DFT results

With optB88-vdW//rev-vdW-DF2, we obtain for Ta(CH3)3Cl2(a) → Ta(CH2)(CH3)2Cl2(a) + H(a) on Si-terminated TaSi2(10-12) predosed to a coverage of 17.7 Ta atoms/nm² (slab area 1.53 × 10⁻¹⁴ cm² per cell) (remark: the same calculation in rev-vdW-DF2 missed its lab check on clean surfaces' barriers; the surface itself rearranges; it may split as it lands; the layer has a lower arrangement that the search missed) a transition-state energy relative to the adsorbed reactant of 0.45 eV.
Calculations on the breaking of the Si-Ge bond in a cluster model of SiGe, Si(OH)3-Ge(SiH3)3, on reaction with OH⁻ in the aqueous phase (with 3 extra explicit water molecules and 1 M etchant, via an associative route) with ωB97M-V/C-PCM//B3LYP-D4 (remark: this method missed its lab check; ωB97M-V's barriers for Ge and SiGe are far above those from measured etch rates) yield an activation free energy at 25 °C (largest rise from the reactants or any earlier minimum) of 53.1 kJ mol⁻¹ and a log10(k_Eyring/s⁻¹) per bond at 25 °C with 1 mol/L etchant of 3.5.
Calculations on tetragonal (P42/nmc) Hf0.5Zr0.5O2 with Sc on 12.5% of the cation sites and compensating vacancies on 3.12% of the O sites (clamped to the polar phase's (111) plane at +2% biaxial strain, in its own lowest orientation, one quasi-random Hf14Zr14Sc4O62 cell) with HSE06 on r²SCAN+rVV10 geometries (remark: not checked against measurements; the polar phase is strongly distorted; the tetragonal cell is distorted, and is tetragonal only on average) yield a HOMO energy relative to the polar Pca2_1 film, anion-aligned of -0.09 eV and a ΔE_C relative to the polar Pca21 film (aligned at the anions) of 0.33 eV.
With r²SCAN+rVV10, we obtain for a shorted capacitor of tetragonal (P4mm) PbTiO3 (001) on SrO-ended SrRuO3(001) and under Pt(001) (17 cation planes thick, ending in TiO2, cubic perovskite SrRuO3 and fcc Pt strained to fit the film, abrupt single-domain model, polarized away from the top interface, reached by spontaneous reversal from the opposite polarity, planes counted from the interface that the polarization points away from) (remark: not checked against measurements) an average cation charge from Bader analysis in cation layer 13 of 2.30 e, an average cation charge from Bader analysis in cation layer 14 of 1.43 e, an average cation charge from Bader analysis in cation layer 15 of 2.29 e, an average cation charge from Bader analysis in cation layer 16 of 1.43 e and an average cation charge from Bader analysis in cation layer 17 of 2.27 e.
Calculations on an In atom (bonded to 5 O; 2.60 Å from the defect) at an O vacancy holding two H (charge 0; as two H on metals; the missing O was bonded to 1 In, 1 Ga and 2 Zn; nearest metals Ga at 1.6 Å, Zn at 1.9 Å, In at 2.5 Å, Zn at 2.7 Å and Zn at 3.4 Å) in amorphous In-Ga-Zn oxide (In:Ga:Zn = 4:2:3) with HSE06 on r²SCAN geometries (remark: such values missed their lab check, which had only other elements; a learned potential made the glass) yield a C_Q (e²qQ/h) of ¹¹⁵In of 166 MHz.
With PBE0-D3(BJ) on r²SCAN+rVV10 geometries, we obtain for one H2O molecule in amorphous SnO2 (remark: not checked against measurements; a learned potential made the glass; for the intact gas, which may also react with the glass; may be too low, as a cell with no path isn't counted; in some cells the barrier is only a lower bound for its path) a barrier to permeation (highest point of the easiest path through the glass, relative to the free gas, median from one cell) of 2.73 eV and a barrier to diffusion (highest point of the easiest path through the glass, relative to the lowest site, median from one cell) of 3.33 eV.
With RPBE on rescaled PBEsol geometries, we obtain for a kink in the A step (close-packed, with a square microfacet) on the (111) surface of cubic Pt (Fm-3m) (using the kinked (659) surface without reconstruction, kink separation 9.7 Å, terraces of width 9.1 Å) (remark: the same calculation in r2SCAN+rVV10 missed its lab check) a kink energy of 132 meV, an estimated mean separation of thermally excited kinks (25 °C, independent-kink approximation) of 24 nm, an estimated mean separation of thermally excited kinks (200 °C, independent-kink approximation) of 3.8 nm and an estimated mean separation of thermally excited kinks (400 °C, independent-kink approximation) of 1.6 nm.
With LAK on r²SCAN geometries, we obtain for a Zn atom (bonded to 4 O; 3.60 Å from the defect) at an O vacancy holding two H (charge 0; as two H on metals; the missing O was bonded to 2 In and 2 Zn; nearest metals Zn at 1.9 Å, In at 2.2 Å, In at 2.5 Å, Zn at 2.7 Å and Zn at 3.6 Å) in a-In-Zn-O (cation ratio In:Zn = 1:5) (remark: such values missed their lab check; a learned potential made the glass) a ⁶⁷Zn NMR quadrupolar coupling parameter C_Q of 13.7 MHz.